First-principles data

compound; case; method; remark; transition-state energy relative to the adsorbed state [eV]; transition-state energy relative to the separated reactants [eV]; energy barrier of the reverse surface reaction, from adsorbed products [eV]; overall energy barrier including desorption (largest rise from any state to a later one) [eV]
α-cristobalite SiO2(101) with 4.9 Q3 silanols (single Si-OH) per nm²; "reaction O-SiMe3* + NH3 → O-H* + SiMe3(NH2) (inhibitor's displacement; following O-H* + SiMe3(NMe2) → O-SiMe3* + HNMe2; the grafted Si is bonded to one O of the surface), periodic surface cell, 1.63 nm²"; ωB97M-V//r²SCAN+rVV10; "not checked against measurements; a higher saddle may lie on the way"; 1.69; 1.04; 0.78; 1.72